{"formula": "SrAg2Si2", "sg": "I4/mmm", "case": "(101) top surface, current along [010], single crystal with fully diffuse surfaces", "xc": "r2SCAN + a Boltzmann size-effect model", "remark": "not checked against measurements; its bulk resistivity comes from a calculation that missed its lab check", "thin-film resistivity at 295 K and 5 nm thickness [μΩ cm]": 29.2, "thin-film resistivity at 295 K and 10 nm thickness [μΩ cm]": 20.6, "thin-film resistivity at 295 K and 20 nm thickness [μΩ cm]": 16.0}
{"formula": "an extra Na atom in amorphous SiOₓ with x = 1.5", "case": "charge +1, mean over cells", "xc": "DD-PBE0 on r2SCAN geometries", "remark": "not checked against measurements; the glass is a bond-switching model", "migration barrier over 10 Å from the lowest-energy site [eV]": 0.41}
{"formula": "structurally amorphous Ir₆₅Al₃₅", "case": "rapidly cooled from the liquid state", "xc": "LDA on PBEsol geometries", "remark": "a learned potential made the glass", "D(EF) [states/(eV atom)]": 0.66}
{"formula": "p(2×1)-O/Mo(110) (0.5 ML, threefold hollow)", "case": "Si atom (bonded to 4 H) of intact adsorbed SiH4, adsorbate coverage of 0.89 per nm²", "xc": "r2SCAN ΔSCF on r2SCAN+rVV10 geometries", "remark": "not checked against measurements; at best metastable, as a reacted form is lower", "ΔEB(Si 2p3/2) relative to Si bound to 4 H in SiH₄(g), with the adsorbate-free work function φ added to the Fermi-referenced EB [eV]": -1.57, "Si 2p3/2 BE shift due to initial-state effects, relative to Si with bonds to 4 H in SiH₄ vapor, with the adsorbate-free surface's WF added [eV]": 1.34, "final-state (FS) term of the Si 2p3/2 CLS (ref. Si bound to 4 H in SiH₄ gas, adsorbate-free surface WF added) [eV]": -2.91}
{"formula": "zinc-blende Ge₀.₅Si₀.₅", "case": "Ge-site Sr", "xc": "r2SCAN", "Bader charge of the Sr atom in charge state 0 [e]": 1.29, "Bader charge of the Sr atom in charge state -1 [e]": 1.29, "Bader charge of the Sr atom in charge state -2 [e]": 1.28}
{"formula": "Fe_W–V_Se complex in free-standing monolayer 2H-WSe₂", "xc": "HSE06", "remark": "may be a broken-symmetry spin state; such sites, shapes and spins missed their lab check", "total magnetic moment (spin only) in charge state +1 [μ_B]": 1, "total magnetic moment (spin only) in charge state 0 [μ_B]": 2}
{"formula": "SiO₂ on Si₀.₇₅Ge₀.₂₅(110) biaxially strained to the Si lattice constant", "case": "Si atom (bonded to 4 O at 1.59 to 1.81 Å; 3.1 Å from the defect's centre; 5.0 Å into the amorphous SiO2 from the interface) at a Si dangling bond (backed by three O) (charge +1; 4.0 Å into the amorphous SiO2 from the interface) in a stack", "xc": "HSE06 ΔSCF", "remark": "atoms' shifts narrowly missed their lab check; one small model of the interface; atoms move off their sites; the frozen core made Si's shifts 12% too large in test molecules", "defect-induced shift in the Si 2p binding energy of the same atom [eV]": 1.47}
{"formula": "BHOH* on Ru(0001)", "xc": "rev-vdW-DF2", "remark": "a bond is so stretched that an adsorbate may be little more than its pieces", "shortest B–Ru bond length between adsorbate and surface [Å]": 2.09, "shortest H–Ru bond length between adsorbate and surface [Å]": 1.67, "B–O bond distance in the adsorbate [Å]": 1.36, "O–H bond distance in the adsorbate [Å]": 0.97}
{"formula": "dissociation of adsorbed CH₂NH into CH₂N* and H* on Si-terminated Mo₅Si₃(110)", "xc": "harmonic transition-state theory on rev-vdW-DF2", "remark": "this method missed its lab check on barriers", "log10(kf/s⁻¹) at 200 °C": -0.7, "log10(kf/s⁻¹) at 300 °C": 1.8, "log10(kf/s⁻¹) at 400 °C": 3.6, "log10 of the reverse reaction rate per site in s⁻¹ at unit coverages and 300 °C": -0.3, "log10 γ at 300 °C, γ = reaction probability per gas-surface collision": 0.0}
{"formula": "the gas-phase dissociative ionization e⁻ + HfCl2(OMe) → HfCl(OMe)⁺ + Cl + 2 e⁻", "xc": "CCSD(T)//ωB97X-D3(BJ)", "remark": "not checked against measurements", "reaction threshold energy from thermochemistry at 0 K [eV]": 11.99}
{"formula": "amorphous Mo50Al50", "case": "melt-quenched, atoms at rest", "xc": "LDA + Kubo-Greenwood on PBEsol geometries", "remark": "the same calculation in r2SCAN missed its lab check on glasses; a learned potential made the glass", "residual dc resistivity [μΩ cm]": 180}
{"formula": "breaking of the Si-O bond in a cluster model of SiO₂, Si(OSiH₃)₂(OH)-OSiH₃, on reaction with H₂F₃⁻ in the aqueous phase", "case": "1 M etchant, 3 more waters treated explicitly, associative channel", "xc": "ωB97M-V/C-PCM//B3LYP-D4", "remark": "this method missed its lab check", "Gibbs energy ΔG of the post-reactive complex relative to the reactants at infinite separation (25 °C) [kJ mol⁻¹]": 26.8}
{"formula": "first reaction intermediate formed when the NH₂O⁻ ion cleaves the Si-O bond of SiF₃-OSi(OH)₃ (a model cluster for SiO₂) in aqueous solution", "case": "3 further explicit waters, etchant at 1 mol/L, associative path; at this point: adduct", "xc": "ωB97M-V/SMD//B3LYP-D4", "Wiberg bond index of the Si–O bond to the leaving group": 0.67, "central Si atomic charge (IAO) [e]": 1.99, "IAO charge on the leaving O [e]": -1.03}
{"formula": "[Ru(C₃H₄N₂)(OH)(H₂O)₄]⁺ cation in water", "case": "octahedral, singlet, ligand bound by 1 ring N, protonated at ring N; ligand, in any protonation state: imidazole", "xc": "ωB97M-V/SMD//B3LYP-D4 with no outer waters", "IAO charge on Ru [e]": 0.86, "intrinsic atomic orbital charge on the imidazole ligand [e]": 0.24, "mean IAO charge of the aqua ligands [e]": 0.15, "q_IAO(OH ligand) [e]": -0.68, "maximum hydrogen IAO charge [e]": 0.431}
{"formula": "gas-phase dissociative ionization e⁻ + TeCl(SMe) → Te(SMe) + Cl⁺ + 2 e⁻", "xc": "r2SCAN-D4//ωB97X-D3(BJ)", "remark": "not checked against measurements", "reaction threshold energy from thermochemistry at 0 K [eV]": 15.62}
{"formula": "wurtzite AlN", "case": "Al-site vanadium, charge state 0, 2 unpaired spins, defect concentration 1e20 cm⁻³, isotropic average", "xc": "PBEsol (partly with r2SCAN force constants) + T-matrix and Boltzmann transport", "remark": "the same calculation in r2SCAN missed its lab check; leaves out scattering by the defect's spin or reorientation", "phonon thermal conductivity at 300 K with the defect's mass mismatch but unchanged force constants [W/mK]": 225, "LTC at 300 K with the defect modelled solely by changes in interatomic force constants [W/mK]": 219}
{"formula": "In-substituted wurtzite AlN (8.33% of all cation sites) with substitution limited to every second c-plane cation layer", "case": "fully relaxed Al₄₄In₄N₄₈ supercell", "xc": "r2SCAN+rVV10", "static dielectric constant perpendicular to c at fixed strain": 8.08, "static dielectric constant along c at fixed strain": 9.43}
{"formula": "amorphous SiO2 with 4.1 F per nm²", "case": "etch step (*O)2SiF2 + HF(g) → (*O)SiF3 + *OH (HF breaking the Si-O back bond), at the Si that starts bonded to F at 1.56, F at 1.58, O at 1.60 and O at 1.61 Å, whose 1.61 Å bond breaks, 1.45 nm² cell", "xc": "HSE06-D3(BJ)//r2SCAN+rVV10", "remark": "not checked against measurements; one patch of a glass that a learned potential made; one site of one small amorphous model; the surface is metastable, as it has a lower form", "pre-reaction adsorption energy (negative = favorable) [eV]": -0.21, "reaction energy from separated reactants to product [eV]": -0.31}
{"formula": "gas-phase dissociative ionization e⁻ + GeMe2F2 → GeMeF2⁺ + CH3 + 2 e⁻", "xc": "r2SCAN-D4//ωB97X-D3(BJ)", "remark": "not checked against measurements", "reaction threshold energy from thermochemistry at 0 K [eV]": 11.57}
{"formula": "the reaction C2H5* → C2H4* + H* on Si-terminated Mo3Si(110)", "xc": "harmonic transition-state theory on r2SCAN+rVV10//rev-vdW-DF2", "remark": "the same calculation in rev-vdW-DF2 missed its lab check on barriers", "log10(kf/s⁻¹) at 200 °C": 0.6, "log10(kf/s⁻¹) at 300 °C": 2.6, "log10(kf/s⁻¹) at 400 °C": 4.0, "log10 of the reverse reaction rate per site in s⁻¹ at unit coverages and 300 °C": 9.1}
{"formula": "wurtzite GaN with Y on 16.7% of the cation sites", "case": "stress-free, one quasi-random Ga40Y8N48 cell, uniform polarization reversal through the layered hexagonal structure", "xc": "r2SCAN+rVV10", "transition-state volume per cation [Å³]": 24.01, "c/a ratio at the transition state": 1.387, "theoretical energy band gap (at the transition state) [eV]": 1.59}
{"formula": "dissociative electron attachment to gas-phase BiF₂ yielding BiF⁻ + F", "xc": "r2SCAN-D4//ωB97X-D3(BJ)", "remark": "not checked against measurements", "reaction threshold energy from thermochemistry at 0 K [eV]": 2.50}
{"formula": "WAl₅", "sg": "P6₃22", "case": "antisite disorder, chemical long-range order 0.74 on a scale from 0 for random to 1 for ordered", "xc": "PBEsol", "typical W–W nearest-neighbor distance [Å]": 3.45, "typical interatomic distance from tungsten to the closest aluminum atom [Å]": 2.70, "typical Al–Al nearest-neighbor distance [Å]": 2.72}
{"formula": "AlIr", "sg": "Pm-3m", "case": "free-standing 0.64 nm thick (110) film, 3 atomic layers thick, top surface covered by an ordered hydrogen overlayer at 7.9 atoms nm⁻², T = 300 K, current ∥ [001]", "xc": "PBEsol on rescaled r2SCAN geometries", "remark": "not checked against measurements", "conductance per unit width in the ballistic limit [G₀/nm]": 7.66, "ballistic Landauer conductance per cross-sectional area G/A [×10¹⁵ S/m²]": 0.935, "ballistic conductance per unit area relative to bulk": 2.73, "bulk-normalized conductivity (CRTA, same τ as bulk)": 2.09, "G_bal/G_bal,clean along the same crystal direction": 0.865}
{"formula": "N on O's site in amorphous In-Ga-Zn oxide (In:Ga:Zn = 5:1:3)", "case": "mean over sites, Fermi level at the conduction band minimum, against ½N2 and ½O2", "xc": "DD-PBE0", "remark": "a learned potential made the glass; not checked against measurements, and a related check on crystals missed", "formation energy in charge state +1 [eV]": 5.58, "formation energy in charge state -1 [eV]": 3.88}
{"formula": "V₃B₄", "sg": "Immm", "case": "J ∥ [100] on (010), single crystal, Fuchs-Sondheimer-type diffuse surfaces with p = 0", "xc": "r2SCAN + a Boltzmann size-effect model", "remark": "not checked against measurements; its bulk resistivity comes from a calculation that missed its lab check", "thin-film resistivity at 295 K and 5 nm thickness [μΩ cm]": 17.5, "thin-film resistivity at 295 K and 10 nm thickness [μΩ cm]": 13.0, "thin-film resistivity at 295 K and 20 nm thickness [μΩ cm]": 10.6}
{"formula": "C", "sg": "Fd-3m", "case": "biaxial tension, εxx = εyy, σzz = 0, z ⊥ (111)", "xc": "r2SCAN", "volumetric strain under a biaxial strain of 0.8% [%]": 1.5, "volumetric strain under a biaxial strain of 2% [%]": 3.8, "volumetric strain under a biaxial strain of 4% [%]": 7.8, "volumetric strain under a biaxial strain of 6% [%]": 11.8, "volumetric strain under a biaxial strain of 8% [%]": 15.9, "volumetric strain under a biaxial strain of 10% [%]": 20.1}
{"formula": "bare W(110)", "case": "reaction HfCp(NMe2)3 → C11H22HfN3* + H* (by C-H scission; HfCp(NMe2)3 = (cyclopentadienyl)tris(dimethylamido)hafnium) at a full inhibitor layer of methanethiol (bound by MeSH → CH3S* + ½ H2; 8.1 per nm²), less one molecule per cell,, 1.48 nm² cell, gas at 10 Pa", "xc": "transition-state theory on optB88-vdW//r2SCAN+rVV10", "remark": "not checked against measurements; a product has no bond to the surface, and might desorb; an unconfirmed saddle; assumes that the H is carried off; the reference layer relaxed to a lower form; with estimated vibrations", "log10 of the site-normalized net reaction rate in s⁻¹ at 150 °C, with competing channels neglected": -25.6, "log10 of the site-normalized net reaction rate in s⁻¹ at 250 °C, with competing channels neglected": -22.0, "log10 of the site-normalized net reaction rate in s⁻¹ at 350 °C, with competing channels neglected": -19.6}
{"formula": "interstitial O₂ in amorphous Ga-Zn-O (Ga:Zn = 1:5)", "case": "site by a void, relaxed structure for q = 0: triplet O₂, r(O–Zn) = 2.46 Å at one end, no O–metal bond at the other", "xc": "DD-PBE0", "remark": "a learned potential made the glass; not checked against measurements, and a related check on crystals missed; one site in one model; includes a lasting rearrangement of the glass", "(0/-2) transition level below the conduction band [eV]": 1.17, "(0/-1) acceptor level below the conduction band [eV]": 1.47, "(-1/-2) double acceptor level below the conduction band [eV]": 0.88}
{"formula": "the aqueous conversion of [Hf(C2H3O2)(OH)3(H2O)2] (distorted octahedral, singlet, ligand bound by 1 carboxyl O) to [Hf(C2H3O2)(OH)3(H2O)] (octahedral, singlet, ligand bound by 2 carboxyl O)", "case": "balanced by liquid water; ligand, in any protonation state: acetate", "xc": "ωB97M-V/SMD//B3LYP-D4 with no outer waters", "remark": "not checked against measurements", "ΔG° at 25 °C [kJ mol⁻¹]": 1.5}
{"formula": "8-formula-unit perovskite CaTiO₃ cell containing 1 Y in place of Ti and 1 H on interstitial sites", "case": "most favorable arrangement found, cell and ions relaxed, space group P1, referred to pseudo-cubic axes a ≤ b ≤ c", "xc": "r2SCAN+rVV10", "remark": "this method missed its lab check; the cell is polar, so this may be a frozen ferroelectric's response", "soft phonon frequency for polarization along a [1/cm]": 78, "ω_soft (E ∥ b) [1/cm]": 78, "soft-mode frequency (E ∥ c) [1/cm]": 201, "fraction of the a-axis ionic permittivity due to the soft mode": 0.19, "relative contribution of the soft mode to the lattice dielectric constant along b": 0.39, "soft-mode share of the c-axis lattice permittivity": 0.07}
{"formula": "diamond cubic Si", "sg": "Fd-3m", "case": "Au on a lattice site, total magnetic moment 1 μB for q = 0 and 0 μB for q = -1", "xc": "r2SCAN", "remark": "the spin is unsure", "generalised configuration coordinate offset ΔQ between the 0 and -1 charge states [amu^½ Å]": 1.44, "maximum displacement of any atom between the q = 0 and q = -1 geometries [Å]": 0.08}